Computed values

clean Si(100)-p(2×2) with buckled dimers, etch step (*Si)2(*SiI)SiI → the surface without it + SiI2(g) (SiI2 leaving, with its neighbour's I; once the site has reacted with 1 I2), 1.18 nm² surface cell / r²SCAN+rVV10 (remark: this method missed its lab check on desorption; for the first to leave a perfect terrace) / ΔEr for forming the separated products 5.69 eV / desorption energy of the volatile product 2.92 eV
amorphous Si₃N₄ with surface densities of 4.3 NH₂ and 4.3 NH per nm², reaction N-H* + MoCl5 → N-MoCl4* + HCl at a full inhibitor layer of acetic acid (bound by AcOH + NH2* → C2H3O2* + NH3; 4.3 per nm²), less one molecule per cell,, 1.16 nm² supercell / r²SCAN+rVV10 (remark: not checked against measurements; its edge-sharing tetrahedra may be unusually reactive; one patch of a glass that a learned potential made; the by-product is still bonded; the slab has a lower form) / E(intermediate with bound byproduct) − E(separated reactants) -1.32 eV
amorphous mixed oxide of indium, gallium and zinc in the atomic proportions 2:1:3, O atom (bonded to 1 In and 3 Zn; 2.74 Å from the defect) at an O vacancy (charge +2; the missing O was bonded to 2 In and 2 Zn; nearest metals Zn at 2.5 Å, Zn at 2.5 Å, In at 2.5 Å, In at 3.0 Å and Zn at 3.1 Å) / HSE06 on r²SCAN geometries (remark: such values missed their lab check; a learned potential made the glass) / ¹⁷O NMR quadrupolar coupling parameter C_Q -2.94 MHz
a Si dangling bond (backed by three C) near the interface of SiO2 on 4H-SiC(11-20), 0.8 Å into the 4H-SiC from interface 1, total charge 0, reaction: Si• + H2 → Si-H + H / r²SCAN (remark: one path at one site in one model; the end is hardly a minimum; the same calculation in HSE06 missed its lab check) / EFS − E(DB⁰) − E(H₂, gas) 0.71 eV
the gas-phase reaction B(NEt2)3 → B(NHEt)(NEt2)2 + C2H4 / PBE0-D3(BJ) (remark: not checked against measurements) / reaction enthalpy change, ΔH_rxn (298 K) 84.5 kJ/mol / reaction entropy at 298 K and 1 bar 185 J/(mol K)
bare C54-TiSi2(001), surface Ti atom (bonded to 8 Si, and to C of the adsorbate; level with the adsorbate-free surface's top heavy atom) beside reacted SiHMe3 (split into C3H9Si (on Si and Ti) and H (on Si and Ti)), coverage 0.64 per nm² / RPBE ΔSCF on r²SCAN+rVV10 geometries (remark: its lab check passed, but had no case like this; the thin slab distorts; the surface is metastable, as it has a lower form; its calibration, in a metal, may not carry over; other products may be lower) / Fermi-referenced Ti 2p3/2 XPS binding energy calibrated to a single measured peak 453.94 eV
H-terminated Si₀.₅Ge₀.₅(100)-(2×1) (one H per dimer atom), gain peak (mostly the Ge-H stretch of GeH bonded to Ge and two Si) in the infrared difference spectrum (after less before, reacting groups only, field normal to the surface, 20 cm-1 line width) of the step Si-H* + HfCl4 → Si-HfCl3* + HCl, cell area 1.2 nm² / r²SCAN+rVV10 (remark: one random arrangement of the alloy; the product may have lower forms) / harmonic normal-mode frequency 2088 cm^-1
isolated neutral S–Tc atom pair, lowest-energy electronic state found / scalar-relativistic r²SCAN / splitting between the two lowest-energy electron configurations found (R = 1.3 Å) 0.05 eV / splitting between the two lowest-energy electron configurations found (R = 1.4 Å) 0.30 eV / splitting between the two lowest-energy electron configurations found (R = 1.5 Å) 0.21 eV / splitting between the two lowest-energy electron configurations found (R = 1.6 Å) 0.01 eV / splitting between the two lowest-energy electron configurations found (R = 1.8 Å) 0.49 eV / splitting between the two lowest-energy electron configurations found (R = 2 Å) 0.86 eV